Computed values

We ran DFT (PBEsol) on a superlattice of alternating rutile TiO2 and GeO2 layers in the (101) orientation (2 and 2 cation planes in turn, stress-free) (remark: not checked against measurements) and found that its energy relative to 0.5 rutile TiO2 + 0.5 rutile GeO2 is 54.5 meV per formula unit.